Simulation summary

intermetallic Al₅W [P6₃22, hexagonal] | r2SCAN + defect scattering theory (remark: not checked against measurements; this defect holds the excess only below a site fraction of about 3e-12 at 400 °C; only the initial slope, as a whole at.% may add far less; may not be converged with the cell's size) | residual resistivity per at.% of excess W (dilute limit, with Al vacancy as the compensating defect, at the 6g Al site): 69.0 μΩ cm